{"compound": "vanadium diphosphide", "space_group": "C2/m, No. 12", "method": "r²SCAN", "fully quasi-harmonic mean linear thermal expansivity at room temperature computed with r2SCAN [×10⁻⁶ K⁻¹]": 7.3, "percentage of the positive CTE contribution offset by negative-Grüneisen modes at room temperature (r2SCAN) [%]": 0.00}
{"compound": "intermetallic Ag2Au3", "space_group": "P4/m, No. 83", "method": "r²SCAN", "fully quasi-harmonic mean linear thermal expansivity at room temperature computed with r2SCAN [×10⁻⁶ K⁻¹]": 21.7, "percentage of the positive CTE contribution offset by negative-Grüneisen modes at room temperature (r2SCAN) [%]": 0.00}
{"compound": "Heusler Co2FeSi", "method": "r²SCAN", "fully quasi-harmonic mean linear thermal expansivity at room temperature computed with r2SCAN [×10⁻⁶ K⁻¹]": 8.4, "percentage of the positive CTE contribution offset by negative-Grüneisen modes at room temperature (r2SCAN) [%]": 0.00}
{"compound": "stannite Cu2CdSiTe4", "method": "r2SCAN+rVV10", "fully quasi-harmonic mean linear thermal expansivity at room temperature computed with r2SCAN [×10⁻⁶ K⁻¹]": 9.4, "percentage of the positive CTE contribution offset by negative-Grüneisen modes at room temperature (r2SCAN) [%]": 13}
{"compound": "SrBiO3", "space_group": "P21/c", "method": "r²SCAN", "fully quasi-harmonic mean linear thermal expansivity at room temperature computed with r2SCAN [×10⁻⁶ K⁻¹]": 11.7, "percentage of the positive CTE contribution offset by negative-Grüneisen modes at room temperature (r2SCAN) [%]": 0.00}
{"compound": "monoclinic aluminum niobate", "space_group": "C2/m, No. 12", "method": "r²SCAN", "fully quasi-harmonic mean linear thermal expansivity at room temperature computed with r2SCAN [×10⁻⁶ K⁻¹]": 3.5, "percentage of the positive CTE contribution offset by negative-Grüneisen modes at room temperature (r2SCAN) [%]": 13}
{"compound": "potassium sodium indium antimonide K2NaInSb2", "space_group": "Cmce, No. 64", "method": "r2SCAN+rVV10", "fully quasi-harmonic mean linear thermal expansivity at room temperature computed with r2SCAN [×10⁻⁶ K⁻¹]": 26.2, "percentage of the positive CTE contribution offset by negative-Grüneisen modes at room temperature (r2SCAN) [%]": 0.00}
{"compound": "Th2C2As", "space_group": "C2/c, No. 15", "method": "r²SCAN", "fully quasi-harmonic mean linear thermal expansivity at room temperature computed with r2SCAN [×10⁻⁶ K⁻¹]": 6.5, "percentage of the positive CTE contribution offset by negative-Grüneisen modes at room temperature (r2SCAN) [%]": 0.00}
{"compound": "magnesium nickel silicide MgNi3Si2", "space_group": "P63/mmc, No. 194", "method": "r²SCAN", "fully quasi-harmonic mean linear thermal expansivity at room temperature computed with r2SCAN [×10⁻⁶ K⁻¹]": 14.4, "percentage of the positive CTE contribution offset by negative-Grüneisen modes at room temperature (r2SCAN) [%]": 0.00, "lowest linear thermal expansion coefficient in any direction at room temperature (r2SCAN) [×10⁻⁶ K⁻¹]": 9.2, "maximum coefficient of linear thermal expansion in any direction at room temperature (r2SCAN) [×10⁻⁶ K⁻¹]": 21.7}
{"compound": "Th3P4-type La3Te4", "method": "r²SCAN", "fully quasi-harmonic mean linear thermal expansivity at room temperature computed with r2SCAN [×10⁻⁶ K⁻¹]": 20.1, "percentage of the positive CTE contribution offset by negative-Grüneisen modes at room temperature (r2SCAN) [%]": 0.00}
{"compound": "intermetallic WOsBe", "space_group": "Ima2, No. 46", "method": "r²SCAN", "fully quasi-harmonic mean linear thermal expansivity at room temperature computed with r2SCAN [×10⁻⁶ K⁻¹]": 5.6, "percentage of the positive CTE contribution offset by negative-Grüneisen modes at room temperature (r2SCAN) [%]": 0.00, "lowest linear thermal expansion coefficient in any direction at room temperature (r2SCAN) [×10⁻⁶ K⁻¹]": 5.4, "maximum coefficient of linear thermal expansion in any direction at room temperature (r2SCAN) [×10⁻⁶ K⁻¹]": 5.6}
{"compound": "titanium tantalum boride TiTa2B2", "space_group": "P4/mbm, No. 127", "method": "r²SCAN", "fully quasi-harmonic mean linear thermal expansivity at room temperature computed with r2SCAN [×10⁻⁶ K⁻¹]": 5.7, "percentage of the positive CTE contribution offset by negative-Grüneisen modes at room temperature (r2SCAN) [%]": 0.00}
{"compound": "intermetallic Au2RhIn", "space_group": "P4/mmm, No. 123", "method": "r²SCAN", "fully quasi-harmonic mean linear thermal expansivity at room temperature computed with r2SCAN [×10⁻⁶ K⁻¹]": 16.4, "percentage of the positive CTE contribution offset by negative-Grüneisen modes at room temperature (r2SCAN) [%]": 0.00, "lowest linear thermal expansion coefficient in any direction at room temperature (r2SCAN) [×10⁻⁶ K⁻¹]": 14.0, "maximum coefficient of linear thermal expansion in any direction at room temperature (r2SCAN) [×10⁻⁶ K⁻¹]": 14.7}
{"compound": "hexagonal ditantalum nitride", "space_group": "P-31m, No. 162", "method": "r²SCAN", "fully quasi-harmonic mean linear thermal expansivity at room temperature computed with r2SCAN [×10⁻⁶ K⁻¹]": 5.1, "percentage of the positive CTE contribution offset by negative-Grüneisen modes at room temperature (r2SCAN) [%]": 0.00, "experimental value": "Ta2N (hexagonal): linear thermal expansion coefficient 5.22 10⁻⁶/K"}
{"compound": "Fe13Co3", "space_group": "P4/mmm", "method": "r²SCAN", "fully quasi-harmonic mean linear thermal expansivity at room temperature computed with r2SCAN [×10⁻⁶ K⁻¹]": 11.5, "percentage of the positive CTE contribution offset by negative-Grüneisen modes at room temperature (r2SCAN) [%]": 0.00}